| crystal | symmetry | functional | remark | result |
|---|---|---|---|---|
| Pb₃Sc₄O₉ | R3̄, no. 148 | r2SCAN | - | directionally averaged hole effective mass (harmonic mean) 1.405 m_e |
| Rb₂Sb₂STeSe₂ | P1, no. 1 | r2SCAN | doubtful | directionally averaged hole effective mass (harmonic mean) 2.652 m_e |
| Ag₃NbSeTe₃ | R3m, no. 160 | HLE17 | - | directionally averaged hole effective mass (harmonic mean) 0.467 m_e |
| B₆N₂P₂SbAs | P1, no. 1 | PBEsol | - | directionally averaged hole effective mass (harmonic mean) 0.443 m_e; modulus of rigidity (Hill average) 102.1 GPa; E_VRH 248.0 GPa; VRH Poisson's ratio 0.215; longitudinal sound speed in the polycrystalline material 8.242 km s⁻¹ |
| LiInS2 | Pmn21 | rev-vdW-DF2 | doubtful | directionally averaged hole effective mass (harmonic mean) 1.247 m_e |
| PbSi₅C₆ | Pmm2, no. 25 | LDA | - | directionally averaged hole effective mass (harmonic mean) 0.693 m_e; modulus of rigidity (Hill average) 159.7 GPa; E_VRH 380.7 GPa; VRH Poisson's ratio 0.192; longitudinal sound speed in the polycrystalline material 8.979 km s⁻¹ |
| Sn₅SSe₂Te₂ | R3m, no. 160 | r2SCAN | doubtful: the gap is so narrow that the bands may be inverted | directionally averaged hole effective mass (harmonic mean) 2.024 m_e |
| AuSbS3 | Cmc21 | rVV10 | doubtful: the gap is so narrow that the bands may be inverted | directionally averaged hole effective mass (harmonic mean) 1.545 m_e |
| Mg₂BeHgZn₂Te₆ | C2, no. 5 | r2SCAN | - | directionally averaged hole effective mass (harmonic mean) 0.323 m_e; highest phonon frequency at q = 0 for the cell used in the calculation 419.5 cm^-1; formation energy referenced to the Imm2 phases of MgHgZnTe₃ and MgBeZnTe₃ -7.014 meV/atom |
| Cd₂Zn₃S₃Te₂ | Cm, no. 8 | PBEsol | - | directionally averaged hole effective mass (harmonic mean) 0.429 m_e |
| Bi₂Sb₂S₂Te₃Se | Cm, no. 8 | LDA | doubtful | directionally averaged hole effective mass (harmonic mean) 0.392 m_e |
| RaBaSe₂ | R3̄m, no. 166 | r2SCAN | doubtful: two programs disagree under PBEsol | directionally averaged hole effective mass (harmonic mean) 0.533 m_e |